Calculated properties

RbTh2(AsO4)3 (space group C2/c), neutral O vacancy
functional: DFT (r2SCAN)
change in total cell magnetization due to one vacancy: 0.00 μB

Ta5SnCuAg5Cs12Te20Se4 (space group F222, No. 22), neutral silver vacancy
functional: r2SCAN+rVV10
change in total cell magnetization due to one vacancy: 0.74 μB

Pd15Ni6Tc23 (space group Pm, No. 6), neutral nickel vacancy
functional: DFT (r2SCAN)
change in total cell magnetization due to one vacancy: 0.00 μB

W2AcTlO8 (space group I-4, No. 82), neutral thallium vacancy
functional: DFT (r2SCAN)
change in total cell magnetization due to one vacancy: 0.00 μB

Pd3Bi3O11 (space group Pn-3, No. 201), neutral oxygen vacancy
functional: DFT (r2SCAN)
change in total cell magnetization due to one vacancy: -1.07 μB

MnNi8Zn3N3 (space group Pmmm), neutral N vacancy
functional: DFT (r2SCAN)
change in total cell magnetization due to one vacancy: 0.14 μB

Cs4BeGa3Ti3O12(AsO4) (space group P1), neutral O vacancy
functional: hybrid DFT (HSE06)
change in total cell magnetization due to one vacancy: 0.00 μB

CuNi14CoTh16N32 (space group Cm), neutral N vacancy
functional: DFT (r2SCAN)
change in total cell magnetization due to one vacancy: -0.07 μB

L10 PdFe, neutral iron vacancy
functional: DFT (r2SCAN)
change in total cell magnetization due to one vacancy: -3.04 μB

In5IrSm3 (space group P-62m, No. 189), neutral indium vacancy
functional: DFT (r2SCAN)
remark: 4f moments left out
change in total cell magnetization due to one vacancy: 0.00 μB

LaCu3Ti4O12 (space group Im-3), neutral O vacancy
functional: DFT (r2SCAN)
change in total cell magnetization due to one vacancy: -2 μB

CoSr2NaN3 (space group P2_1/m, No. 11), neutral nitrogen vacancy
functional: DFT (r2SCAN)
change in total cell magnetization due to one vacancy: 1 μB